## SnIn₂TeO₈ [Cmmm], Sb_{Sn}, 1 in 4
DFT-HSE06 results
calculated widest gap near the Fermi level: 1.941 eV
calculated gap between filled and empty levels: 0.000 eV

## Ag₃Cu₂InSn₂ intermetallic [Pm], Cd_{Ag} (next to 2 Ag, 4 Cu, 2 In and 3 Sn), 1 in 12
HISS results
remark: doubtful: it relaxed to a cell whose proportions differ from the given one's by over 8%
density of states within about 0.4 eV of the Fermi level: 0.242 states/eV per atom

## indium gallium aluminum antimonide InGa₃Al₃Sb₇ [P1], Oᵢ⁰, 28-atom cell, from the pure elements
DFT-HSE06 results
remark: doubtful: it includes the strain energy of another functional's geometry
defect formation energy: -2.0 eV

## HPbOI [C2/m], isolated sheet, 2 layers
DFT-HSE06 results
electron affinity: 3.3 eV

## Sc₄BBi₂ [I4/mmm]
SevenNet-l3i5 (machine-learned potential) results
shear modulus (Hill average): 32.67 GPa
Young's modulus (Hill average): 83.21 GPa
elastic constant C11: 138.9 GPa
elastic constant C12: 28.01 GPa
elastic constant C13: 19.24 GPa
elastic constant C33: 140.2 GPa

## Sn2GeSi [I-42d], (110) surface, 6.4 Å film, hydrogen-capped
HISS results
calculated smallest direct gap: 2.208 eV

## Fe₅B₂Si [I4/mcm], Cd_{Si}, 1 in 4
DFT-PBEsol results
remark: doubtful: it relaxed to a cell whose proportions differ from the given one's by over 8%
density of states within about 0.4 eV of the Fermi level: 0.872 states/eV per atom
spin polarisation near the Fermi level: -39.95 %
net spin moment of the cell: 32.61 μB
largest spin moment on one atom: 1.987 μB

## HfCrFeAl intermetallic [F4̄3m], (110) facet, 8.6 Å film
DFT-r2SCAN results
remark: doubtful
largest spin moment on one atom: 3.546 μB

## magnesium gallium sulfide Mg₂Ga₂S₅ [P3̄m1], isolated sheet, 2 layers
r2SCAN+D3(BJ) results
cleavage energy: 0.3 J/m2

## MoW₂SiC₄ [P3m1], Si_{Mo}⁰, 32-atom cell
DFT-PBEsol results
density of states within about 0.4 eV of the Fermi level: 0.478 states/eV per atom

## (112̄0)-oriented Ba₄N₂HBr surface [R3̄m], 8.0 Å film
DFT-r2SCAN results
ionization energy: 2.3 eV

## RuCu4Al10 [I4/mmm], neutral Al vacancy (site 2 of 3), 30-atom cell
BEEF-vdW results
density of states within about 0.4 eV of the Fermi level: 0.389 states/eV per atom

## Sr3PtGa3Ge2 [P-62m]
HSE12s results
calculated band gap: 0.0 eV

## tantalum germanide TaGe [P2₁3], (001) facet, 12.7 Å film
MS-B86bl results
work function: 4.1 eV

## (001)-oriented Hf₅C₄N surface [I4/m], 9.2 Å film
HSE03 results
work function: 3.5 eV

## monoclinic GaTe [C2/m], sheet, 1 layer
r2SCAN+D3(BJ) results
electron affinity: 3.4 eV

## VMo₃S₅Se₃ [P3m1], S_{Mo}⁰ (site 1 of 3), 36-atom cell, from the pure elements
SevenNet-l3i5 (machine-learned potential) results
remark: doubtful: it includes the strain energy of another functional's geometry
defect formation energy: 5.5 eV

## Ba₂PdAu₃Zn₄ intermetallic [P4̄m2], Vac_{Au}⁰ (4-fold site), 30-atom cell
DFT-PBEsol results
density of states within about 0.4 eV of the Fermi level: 0.470 states/eV per atom

## Pt₃Ag₂ intermetallic [P1], Li_{Ag} (site 3 of 4), 1 in 12
DFT-PBEsol results
density of states within about 0.4 eV of the Fermi level: 0.845 states/eV per atom

## Ni₃Ag₃Sn₂ intermetallic [R3̄m], (112̄0) facet, 8.7 Å film
MACE-MPA-0 (machine-learned potential) results
surface energy: 0.9 J/m2

## Ge₁₀Si₅C [P1], Vac_{Ge}⁰ (site 5 of 10), 32-atom cell, from the pure elements
r2SCAN+D3(BJ) results
defect formation energy: 2.6 eV

## YLaSiO₅ [Pc]
optB86b-vdW results
remark: doubtful: it includes the strain energy of another functional's geometry
energy of formation: -3.6 eV/atom

## (100)-oriented Y₅SiSe₅ surface [C2/m], 12.1 Å film
DFT (LDA) results
work function: 3.7 eV

## Ag₃PSe₄ [Pmn2₁], Ga_{P}, 1 in 4
DFT-r2SCAN results
lattice constant a: 7.944 Å
lattice constant b: 7.378 Å
lattice constant c: 6.690 Å
mean distance from the doped site to its 4 nearest neighbours: 2.394 Å
change in volume per atom: 0.528 %